Simulation summary

Within RPBE + Boltzmann transport, MoIr3 in P63/mmc (remark: the same calculation in r2SCAN missed its lab check) is found to have a λa at 295 K, electron mean free path from (ρλ)_a/ρph,a of 6.14 nm, a c-axis electron mean free path at 295 K, ρλ/ρph of 5.60 nm, a current-weighted average electronic mean free path in the a direction at 295 K of 7.15 nm and a current-weighted electron mean free path along the c axis at 295 K of 6.94 nm.
Within RPBE + Boltzmann transport, orthorhombic Pd2B (palladium boride) in Pnnm (remark: the same calculation in r2SCAN missed its lab check) is found to have a λa at 295 K, electron mean free path from (ρλ)_a/ρph,a of 11.9 nm, a λb at 295 K, electron mean free path from (ρλ)_b/ρph,b of 9.59 nm, a c-axis electron mean free path at 295 K, ρλ/ρph of 9.43 nm, a current-weighted average electronic mean free path in the a direction at 295 K of 13.0 nm, a λe along b (current-weighted, T = 295 K) of 10.5 nm and a current-weighted electron mean free path along the c axis at 295 K of 10.3 nm.
Within PBEsol + Boltzmann transport, tetragonal intermetallic Pt2CdZn in P4/mmm (remark: the same calculation in r2SCAN missed its lab check) is found to have a λa at 295 K, electron mean free path from (ρλ)_a/ρph,a of 34.5 nm, a c-axis electron mean free path at 295 K, ρλ/ρph of 37.1 nm, a current-weighted average electronic mean free path in the a direction at 295 K of 36.9 nm and a current-weighted electron mean free path along the c axis at 295 K of 38.9 nm.
tetragonal intermetallic ScCu2 in I4/mmm was studied in RPBE + Boltzmann transport (remark: the same calculation in r2SCAN missed its lab check), where its λa at 295 K, electron mean free path from (ρλ)_a/ρph,a equals 11.5 nm, its c-axis electron mean free path at 295 K, ρλ/ρph equals 11.9 nm, its current-weighted average electronic mean free path in the a direction at 295 K equals 12.5 nm and its current-weighted electron mean free path along the c axis at 295 K equals 12.9 nm.
L10 PdCd was studied in r²SCAN + Boltzmann transport (remark: this method missed its lab check), where its λa at 295 K, electron mean free path from (ρλ)_a/ρph,a equals 33.9 nm, its c-axis electron mean free path at 295 K, ρλ/ρph equals 38.5 nm, its current-weighted average electronic mean free path in the a direction at 295 K equals 37.1 nm and its current-weighted electron mean free path along the c axis at 295 K equals 39.7 nm.
Within r²SCAN + Boltzmann transport, antifluorite Ir2P (remark: this method missed its lab check; the lattice has imaginary phonons at 295 K in one or more functionals) is found to have an EMFP at 295 K (ρλ product / phonon-limited resistivity) of 24.3 nm and a current-weighted electron MFP at 295 K of 24.9 nm.
tetragonal YNi2Si2 (yttrium nickel silicide) in I4/mmm was studied in r²SCAN + SOC + Boltzmann transport (remark: the same calculation in r2SCAN missed its lab check), where its λa at 295 K, electron mean free path from (ρλ)_a/ρph,a equals 5.55 nm, its c-axis electron mean free path at 295 K, ρλ/ρph equals 7.16 nm, its current-weighted average electronic mean free path in the a direction at 295 K equals 6.87 nm and its current-weighted electron mean free path along the c axis at 295 K equals 8.11 nm.
Within r²SCAN + Boltzmann transport, L12 TiRh3 (remark: this method missed its lab check) is found to have an EMFP at 295 K (ρλ product / phonon-limited resistivity) of 5.96 nm and a current-weighted electron MFP at 295 K of 7.22 nm.
Within r²SCAN + SOC + Boltzmann transport, half-Heusler MgAuSn in F-43m (remark: the same calculation in r2SCAN missed its lab check) is found to have an EMFP at 295 K (ρλ product / phonon-limited resistivity) of 14.9 nm and a current-weighted electron MFP at 295 K of 15.6 nm.
Within PBEsol + Boltzmann transport, theta-CuGa2 (remark: the same calculation in r2SCAN missed its lab check) is found to have a λa at 295 K, electron mean free path from (ρλ)_a/ρph,a of 13.9 nm, a c-axis electron mean free path at 295 K, ρλ/ρph of 14.2 nm, a current-weighted average electronic mean free path in the a direction at 295 K of 14.5 nm and a current-weighted electron mean free path along the c axis at 295 K of 14.5 nm.
rock-salt LuS in Fm-3m was studied in PBEsol + Boltzmann transport (remark: the same calculation in r2SCAN missed its lab check; the mean free path is too short for Boltzmann transport to be reliable), where its EMFP at 295 K (ρλ product / phonon-limited resistivity) equals 4.75 nm and its current-weighted electron MFP at 295 K equals 4.86 nm.
Within RPBE + Boltzmann transport, B1 ZrN (remark: the same calculation in r2SCAN missed its lab check; the phonons aren't converged) is found to have an EMFP at 295 K (ρλ product / phonon-limited resistivity) of 4.87 nm and a current-weighted electron MFP at 295 K of 5.03 nm.